crystal; method; remark; interlayer mass-transport rate per path, exchange mechanism, downward, at 25 °C [s⁻¹]; interlayer mass-transport rate per path, exchange mechanism, downward, at 100 °C [s⁻¹]; interlayer mass-transport rate per path, exchange mechanism, downward, at 250 °C [s⁻¹]; interlayer mass-transport rate per path, exchange mechanism, downward, at 400 °C [s⁻¹]
single Ir adatom at an In-substituted A-type step of Ir(111), with every second edge atom replaced by In; transition-state theory on RPBE with r2SCAN+rVV10's prefactor; "the same calculation in r2SCAN+rVV10 missed its lab check on barriers; the adatom is metastable, as it's lower once it enters or rearranges the surface; the added element's arrangement is assumed; the prefactor is assumed, and may be tenfold off"; 2.1e+09; 8.7e+09; 4.4e+10; 1.1e+11
a single Cu adatom at a B step (with a triangular microfacet) of Ti(0001); transition-state theory on RPBE with PBEsol's prefactor; "the same calculation in r2SCAN+rVV10 missed its lab check on barriers; the prefactor is assumed, and may be tenfold off"; 490000; 1e+07; 3.2e+08; 2.2e+09